Calculated properties

surface reaction CHC(a) → C2(a) + H(a) on the Si termination of TiSi(210) (unit cell axes b < c < a)
functional: optB88-vdW//rev-vdW-DF2
remark: not checked against measurements
reaction energy E_rxn, non-interacting separate adsorbates: 0.48 eV

polar orthorhombic (Pca21) HfO2 with Te on 12.5% of the cation sites, stress-free, one quasi-random Hf28Te4O64 cell, uniform polarization reversal with oxygen crossing the cation planes, through Pbcm
functional: r²SCAN+rVV10
V‡ per cation site: 33.52 Å^3
calculated band gap E_g (at the transition state): 3.67 eV

otherwise H-covered 3C-SiC(001)-2×1, band of the C-C stretch of CH bonded to C and Si (one mode per cell) at the reacting site after the step C2H2(g) → C2H2* (at the two atoms of one dimer (bare Si and bare Si)), in-plane cell area of 1.5 nm²
functional: rev-vdW-DF2
remark: the product may have lower forms
wave number (harmonic): 1439 1/cm

(2×2)-O/Ru(0001) (0.25 ML, hcp hollow), C atom (bonded to 3 H and C; one of 3 alike) of intact adsorbed (2,4-dimethylpentadienyl)(ethylcyclopentadienyl)ruthenium, adsorbate coverage of 0.99 per nm²
functional: r²SCAN on r²SCAN+rVV10 geometries
Bader atomic charge q(C) in the electronic ground state: 0.01 e
range (max − min) of C 1s shifts over like atoms in the initial-state approximation: 0.44 eV

dissociative (e,2e) reaction of gas-phase PH(CF3) leading to neutral P(CF3) and the H⁺ ion
functional: PBE0-D3(BJ)//ωB97X-D3(BJ)
remark: not checked against measurements
thermodynamic threshold energy at 0 K: 16.84 eV

diamond cubic Si (Fd-3m, no. 227), migration of the calcium interstitial, path: the lowest for long-range travel, charge +2
functional: DFT (PBEsol)
migration energy: 1.53 eV

TiN(111) with a full O layer on the sites of the next N layer and one third of the O terminated by H, versus amorphous SiO2 (4.1 OH/nm²), initial uptake of dichlorobis(cyclopentadienyl)hafnium with no inhibitor, under 10 Pa of precursor
functional: transition-state theory on r²SCAN+rVV10 (no better than guessing on published processes)
remark: this method missed its lab check on sticking probabilities; first steps on ideal surfaces, not a film's selectivity; one patch of a glass that a learned potential made; the reference surface relaxed to a lower form; the slab has a lower form; this approach missed its lab check on selectivity; uptake on SiO2 may be too low; uptake on oxidised TiN may be too low
orders of magnitude in uptake-rate ratio, oxidized TiN over SiO2, at 250 °C: -7.9
orders of magnitude in uptake-rate ratio, oxidized TiN over SiO2, at 350 °C: -6.5

hydrogenated amorphous silicon carbonitride (SiCN:H) with 21% H (modelled as Si46N32C26H28), reaction Si-H + HF → Si-F + H2 of one molecule with one Si-H bond, mean over 3 typical bonds
functional: r²SCAN+rVV10
remark: barely checked against measurements; the glass is a bond-switching model; this glass's gap and easiest reactions may be those of defects; probably about 0.2 eV too low, to judge by coupled cluster on molecules
E_TS (vs. free gas + empty glass): 1.04 eV
reaction barrier measured from the molecule's most stable state beside the bond: 1.75 eV